First-principles data

[HSE06+D3] GeBiSe3 (No. 148), on the lattice of SiBiSe3 (remark: doubtful: two programs disagree under rev-vdW-DF2): calculated lowest direct band-gap energy E_dir = 1.126 eV
[N12-SX] Sn7STe6 (No. 12): calculated lowest direct band-gap energy E_dir = 0.239 eV
[r2SCANh] LiNbRuPb (No. 216): calculated lowest direct band-gap energy E_dir = 1.750 eV
[TASK] Cd3Mg2SSe4 (R3m): calculated lowest direct band-gap energy E_dir = 2.534 eV